Computed values

1. WO3 (P21/c), Ru on W's site: r²SCAN ruthenium Bader net charge at a total defect charge of +2 2.58 e, ruthenium Bader net charge at a total defect charge of +1 2.47 e, ruthenium Bader net charge at a total defect charge of 0 2.37 e, ruthenium Bader net charge at a total defect charge of -1 2.26 e, ruthenium Bader net charge at a total defect charge of -2 2.11 e, ruthenium Bader net charge at a total defect charge of -4 1.84 e
2. anatase (titanium(IV) oxide), Ru_Ti: r²SCAN ruthenium Bader net charge at a total defect charge of +4 2.53 e, ruthenium Bader net charge at a total defect charge of +3 2.44 e, ruthenium Bader net charge at a total defect charge of +2 2.33 e, ruthenium Bader net charge at a total defect charge of +1 2.23 e, ruthenium Bader net charge at a total defect charge of 0 2.00 e, ruthenium Bader net charge at a total defect charge of -1 1.72 e
3. cubic yttrium sesquioxide, Ru_i: r²SCAN ruthenium Bader net charge at a total defect charge of -2 -0.79 e
4. Ru(0001) with an adatom, added Ru atom (originally bonded to 3 Ru) carrying 1 hfac, 1.57 nm² cell: r2SCAN+rVV10 (remark: its electronic state is in doubt) Bader charge on Ru 0.35 e, total Bader charge of the ligands -1.49 e, Ru atom outward displacement -0.02 Å, d_min(Ru–surface) 2.25 Å, number of surface atoms still bonded to the Ru atom 3
5. diarsenic triselenide (C2/m), Ru_i: r2SCAN+rVV10 (remark: this charge state isn't settled) ruthenium Bader net charge at a total defect charge of -2 0.13 e, ruthenium Bader net charge at a total defect charge of -4 0.04 e
6. ferroelectric lithium metatantalate, Ru_Li: r²SCAN ruthenium Bader net charge at a total defect charge of +5 2.26 e, ruthenium Bader net charge at a total defect charge of +4 2.14 e, ruthenium Bader net charge at a total defect charge of +3 1.88 e, ruthenium Bader net charge at a total defect charge of +2 1.54 e, ruthenium Bader net charge at a total defect charge of +1 1.18 e, ruthenium Bader net charge at a total defect charge of -1 0.54 e
7. tetragonal barium metatitanate, Ru_Ti: r²SCAN (remark: the perfect host is probably unstable at 0 K) ruthenium Bader net charge at a total defect charge of +4 2.43 e, ruthenium Bader net charge at a total defect charge of +3 2.33 e, ruthenium Bader net charge at a total defect charge of +2 2.20 e, ruthenium Bader net charge at a total defect charge of +1 2.08 e, ruthenium Bader net charge at a total defect charge of 0 1.84 e, ruthenium Bader net charge at a total defect charge of -1 1.59 e
8. ordered In0.75Al0.25As (P-43m), Ru_i, chemically ordered alloy: r2SCAN+rVV10 ruthenium Bader net charge at a total defect charge of +2 -0.01 e, ruthenium Bader net charge at a total defect charge of +1 -0.15 e, ruthenium Bader net charge at a total defect charge of 0 -0.28 e
9. hexagonal lanthanum sesquioxide, Ru_La: r²SCAN ruthenium Bader net charge at a total defect charge of -3 0.26 e
10. CuAu-ordered Ga0.5Al0.5As (P-4m2), Ru_Al, chemically ordered alloy: r²SCAN ruthenium Bader net charge at a total defect charge of +1 0.14 e, ruthenium Bader net charge at a total defect charge of 0 0.12 e, ruthenium Bader net charge at a total defect charge of -2 0.05 e
11. GeAsSe (Pnna), Ru_i: r2SCAN+rVV10 ruthenium Bader net charge at a total defect charge of +2 0.03 e, ruthenium Bader net charge at a total defect charge of +1 -0.02 e, ruthenium Bader net charge at a total defect charge of 0 -0.10 e, ruthenium Bader net charge at a total defect charge of -1 -0.12 e, ruthenium Bader net charge at a total defect charge of -3 -0.24 e
12. B-diniobium pentoxide, Ru_i: r²SCAN ruthenium Bader net charge at a total defect charge of +6 2.27 e, ruthenium Bader net charge at a total defect charge of +5 2.14 e, ruthenium Bader net charge at a total defect charge of +4 1.88 e, ruthenium Bader net charge at a total defect charge of +3 1.60 e, ruthenium Bader net charge at a total defect charge of +2 1.31 e